Calculated properties

Crystal; System; Theory; Remark; Result
SiHCl3 on Ni/Si-terminated NiSi(111) with 1.9 Me-amd nm⁻² preadsorbed; 1.54 nm² cell, Me-amd: N,N'-dimethylacetamidinate; rev-vdW-DF2; this method missed its lab check on clean surfaces; E_ads (negative if bound) -0.61 eV
HI adsorbed on the mixed aluminum/scandium-terminated (111) face of Al3Sc already covered with 6.0 iodine atoms per square nanometer; 1.16 nm² cell; RPBE//rev-vdW-DF2; the same calculation in rev-vdW-DF2 missed its lab check on clean surfaces; E_ads (negative if bound) 0.04 eV
CH3 adsorbed on the Rh(111) surface with 1.9 preadsorbed EtCp ligands per nm²; 1.57 nm² cell; rev-vdW-DF2; this method missed its lab check on clean surfaces; E_ads (negative if bound) -1.99 eV
NH adsorbed on bare monoclinic HfO2(-111); coverage 0.76 per nm², intact; RPBE-D3//r2SCAN+rVV10; not checked against measurements; adsorption energy E_ads (negative = exothermic) -2.17 eV